Computed values

We ran optB88-vdW//rev-vdW-DF2 on SiH$_{3}$ on CsCl-type RuSi(110) terminated by both Ru and Si (remark: the same calculation in rev-vdW-DF2 missed its lab check) and found that its formation energy (reference species: SiH$_{4}$(g), H$_{2}$(g)) is -1.20 eV. We ran HISS on substitutional F at the O site in amorphous Ga$_{2}$O$_{3}$ (O site originally coordinated by three Ga at 1.83, 1.90 and 1.93 Å, Fermi level at the CBM, relative to ½F$_{2}$ and ½O$_{2}$) (remark: a learned potential made the glass; not checked against measurements; one site in one model) and found that its energy required to form the defect in charge state +1 is 1.05 eV. When interstitial H near the SiO$_{2}$/Si$_{0.75}$Ge$_{0.25}$(001) interface, with the Si$_{0.75}$Ge$_{0.25}$ strained to Si (1.0 Å into the Si0.75Ge0.25 from interface 2, bonded to 1 O at charge +1, bonded to 1 Si at charge -1, Fermi level at the VBM of Si0.75Ge0.25, against H2 molecules) is calculated with r²SCAN (remark: one site in one model; probably a metastable form; not checked against measurements), the formation energy of the 0 charge state is 1.43 eV. When CCCCC on Si-terminated C54-TiSi$_{2}$(111) is calculated with r²SCAN+rVV10//rev-vdW-DF2 (remark: the same calculation in rev-vdW-DF2 missed its lab check), the formation energy (reference species: CH$_{4}$(g), H$_{2}$(g)) is 9.18 eV. We ran RPBE//rev-vdW-DF2 on HCO on the Al-terminated (001) surface of θ-phase CuAl$_{2}$ (remark: the same calculation in rev-vdW-DF2 missed its lab check) and found that its formation energy relative to CH$_{4}$(g), H$_{2}$O(g) and H$_{2}$(g) is 1.11 eV. When substitutional Cl at the O site in a-InGaZnO with In:Ga:Zn = 1:3:2 (nearest neighbors of the original O atom: Ga (1.84 Å), Zn (1.98 Å), Ga (2.01 Å), Zn (2.16 Å), E$_{F}$ = E$_{C}$, vs. ½Cl$_{2}$ and ½O$_{2}$) is calculated with DD-PBE0 (remark: a learned potential made the glass; not checked against measurements; one site in one model; a lower form of another sort isn't counted), the energy required to form the defect in charge state +1 is 3.58 eV. We ran RPBE//rev-vdW-DF2 on CHCHC adsorbed on Mo(110) (remark: the same calculation in rev-vdW-DF2 missed its lab check) and found that its formation energy (reference species: CH$_{4}$(g), H$_{2}$(g)) is 3.20 eV. When substitutional F at the O site in a-InGaZnO with In:Ga:Zn = 2:1:1 (O site, d(O–Ga) = 1.86, 1.90 Å and d(O–In) = 2.05 Å in the pristine structure, E$_{F}$ = E$_{CBM}$, chemical potentials from ½F$_{2}$ and ½O$_{2}$) is calculated with HSE06 (remark: a learned potential made the glass; not checked against measurements; one site in one model), the energy required to form the defect in charge state +1 is -0.96 eV. When CH3CH(CH2)CH3 adsorbed on Al/Co-terminated CoAl(110) is calculated with optB88-vdW//rev-vdW-DF2 (remark: the same calculation in rev-vdW-DF2 missed its lab check), the formation energy (reference species: CH$_{4}$(g), H$_{2}$(g)) is 2.03 eV. We ran optB88-vdW//rev-vdW-DF2 on AlH3Cl adsorbed on Cu(111) (remark: the same calculation in rev-vdW-DF2 missed its lab check; some starts fell apart, so it may be short-lived) and found that its reaction energy of formation from solid aluminum, gaseous HCl and gaseous H$_{2}$ is -2.05 eV. We ran r²SCAN on oxygen interstitial (O_i) in amorphous In-Zn oxide with In:Zn = 1:3 (at a site where it rests at charge 0 as a peroxide ion, with O bonded to Zn at 1.98 Å, In at 2.18 Å, and O bonded to Zn at 1.94 Å, Zn at 2.08 Å, In at 2.27 Å, Fermi level at the conduction band minimum, against ½O2) (remark: a learned potential made the glass; not checked against measurements, and a related check on crystals missed; one site in one model) and found that its energy required to form the defect in charge state -2 is -0.36 eV. When O-site Cl in amorphous Ga-Zn mixed oxide ([Ga]:[Zn] = 1:1) (O site, d(O–Ga) = 1.84, 1.89 Å and d(O–Zn) = 1.91 Å in the pristine structure, E$_{F}$ = E$_{CBM}$, chemical potentials from ½Cl$_{2}$ and ½O$_{2}$) is calculated with r²SCAN (remark: a learned potential made the glass; not checked against measurements; one site in one model), the energy required to form the defect in charge state +1 is 2.11 eV.